First-principles data

With B3LYP-D4/C-PCM, we obtain for the third saddle point on the path by which water, aided by H₃PO₄, cleaves the Si–N bond of the silicon nitride model compound SiF₃-NH₂ in aqueous solution (3 further explicit waters, etchant at 1 mol/L, associative path; at this point: Si-N breaks) a Si-N distance (bond to the leaving group) of 2.824 Å and a magnitude of the imaginary frequency of 168 cm-1.
With B3LYP-D4/C-PCM, we obtain for the third activated complex formed as H₃PO₄ breaks the Si–N bond of Si(NH₂)₃-NHSiF₃ (a cluster mimicking silicon nitride) in aqueous solution (3 further explicit waters, etchant at 1 mol/L, associative path; at this point: H transfer) a Si-N distance (bond to the leaving group) of 1.919 Å and a magnitude of the imaginary frequency of 477 cm-1.
With B3LYP-D4/C-PCM, we obtain for the first intermediate in the aqueous cleavage of the Si-N bond of Si(OPO(OH)2)(OH)2-NHSiH3 (a cluster model of nitride in phosphoric acid) by HF2⁻ (3 further explicit waters, etchant at 1 mol/L, associative path; at this point: adduct) a Si-N distance (bond to the leaving group) of 1.725 Å, a Si-F distance (new bond) of 1.729 Å and an angle between the new bond and the bond to the leaving group of 92 degrees.
Calculations on the first intermediate in the aqueous cleavage of the Si-N bond of Si(OH)2F-NHSiH3 (a cluster model of silicon nitride) by water (3 further explicit waters, in pure water, associative path; at this point: adduct) with B3LYP-D4/C-PCM yield a Si-N distance (bond to the leaving group) of 1.723 Å.
With B3LYP-D4/C-PCM, we obtain for the third intermediate in the aqueous cleavage of the Si-N bond of SiF3-NHSiH3 (a cluster model of silicon nitride) by water (helped by F⁻) (3 further explicit waters, etchant at 1 mol/L, associative path; at this point: adduct) a Si-N distance (bond to the leaving group) of 1.991 Å, a Si-O distance (new bond) of 1.743 Å and an angle between the new bond and the bond to the leaving group of 90 degrees.
With B3LYP-D4/C-PCM, we obtain for the second transition state in the aqueous cleavage of the Si-N bond of Si(OH)-NH at a corner of the cage Si4(NH)6, whose other corners bear H (a cluster model of silicon nitride) by F⁻ (3 further explicit waters, etchant at 1 mol/L, associative path; at this point: H transfer) a Si-N distance (bond to the leaving group) of 1.943 Å and a magnitude of the imaginary frequency of 862 cm-1.
With B3LYP-D4/C-PCM, we obtain for the fifth transition state in the aqueous cleavage of the Si-N bond of Si(NH2)2F-NHSiH3 (a cluster model of silicon nitride) by water (helped by NH3) (3 further explicit waters, etchant at 1 mol/L, associative path; at this point: Si-N breaks) a Si-N distance (bond to the leaving group) of 2.418 Å and a magnitude of the imaginary frequency of 173 cm-1.
With B3LYP-D4/C-PCM, we obtain for the second transition state in the aqueous cleavage of the Si-N bond of Si(NH2)2F-NHSiH3 (a cluster model of silicon nitride) by HF2⁻ with NH4⁺ (3 further explicit waters, etchant at 1 mol/L, its parts already together, associative path; at this point: H transfer) a Si-N distance (bond to the leaving group) of 1.709 Å and a magnitude of the imaginary frequency of 1063 cm-1.